DFT results

RhZnBi₄ [P4/mmm] was studied in PET-OMat-S (machine-learned potential), where its bulk modulus equals 55 GPa.
Sc₅As₄S [Immm] was studied in MACE-MPA-0 (machine-learned potential), where its bulk modulus equals 85 GPa.
Within PET-OMAD-S (machine-learned potential), Pd₅PtPb₁₄ [I4mm] is found to have a bulk modulus of 66 GPa.
Zr₂TiGa₂ [P4/mbm] was studied in PET-OMat-S (machine-learned potential), where its bulk modulus equals 110 GPa.
Within PET-OMat-S (machine-learned potential), La₃LuNi₄Sn₂ [Amm2] is found to have a bulk modulus of 71 GPa.
W₂NiIr₃Co₂ [Pm] was studied in MACE-MPA-0 (machine-learned potential), where its bulk modulus equals 332 GPa.
Within PBEsol, ordered Mg₀.₅Hg₀.₅S [Pmc2₁] is found to have a bulk modulus of 58 GPa.
Within PET-OMat-S (machine-learned potential), Hf₆FeNi [I4/mmm] is found to have a bulk modulus of 117 GPa.
Ti₂V₂ZnAlC₂ [Imm2] was studied in MACE-MPA-0 (machine-learned potential), where its bulk modulus equals 154 GPa.
Within MACE-MPA-0 (machine-learned potential), Be₂HgZnS₄ [Cm] is found to have a bulk modulus of 71 GPa.
Within PET-OMat-S (machine-learned potential), YZrCu2Ga2 [P-6m2] is found to have a bulk modulus of 94 GPa.
Within PBEsol, Mg₂Rh₃Ge₂ [R3̄m] is found to have a bulk modulus of 127 GPa.